DFT results

## InBNP (R3m, #160)
SCAN+rVV10 results
heat of formation: -0.30 eV/atom

## Ga6As5Sb (P-4m2, #115)
r²SCAN+D3(BJ)-ATM results
heat of formation: -0.39 eV/atom

## ordered Pb2ZnS1.5Se1.5 (P3m1, #156)
MACE-MPA-0 (machine-learned potential) results
heat of formation: -0.47 eV/atom

## KTaN2 (I-42d)
DFT-PBEsol results
heat of formation: -0.96 eV/atom

## MoNiSn (P63/mmc, #194)
PET-OMat-S (machine-learned potential) results
heat of formation: 0.09 eV/atom

## SrRhP (P-6m2, #187)
AM05 results
heat of formation: -0.88 eV/atom

## NaAuBaSe2 (P2/c, #13)
AM05 results
remark: doubtful: it includes the strain energy of another functional's geometry
heat of formation: -1.17 eV/atom

## RbCaAuS2 (Cmme, #67)
DFT-HSE06 results
heat of formation: -1.32 eV/atom

## Ba2CaLaSb2 (P-4m2, #115)
DFT-PBEsol results
heat of formation: -0.83 eV/atom

## CdPb3Sn2Se4Te2 (C2, #5)
DFT-r2SCAN results
heat of formation: -0.51 eV/atom

## ZrSnO4 (I41/a, #88)
RPA@r²SCAN results
heat of formation: -2.74 eV/atom

## SrCd2Bi2 (P-3m1, #164)
PET-MAD-S 1.6 (machine-learned potential) results
heat of formation: -0.51 eV/atom

## PbS2 (Pa-3)
DFT-PBEsol results
heat of formation: -0.31 eV/atom

## SiGeO4 (I41/a)
DFT (LDA) results
remark: doubtful: it relaxed to a cell whose proportions differ from the given one's by over 8%
heat of formation: -2.35 eV/atom

## PdAuZn (I4mm, #107)
AM05 results
heat of formation: -0.35 eV/atom

## LiInRuH6 (P312, #149)
PET-OMat-S (machine-learned potential) results
heat of formation: -0.10 eV/atom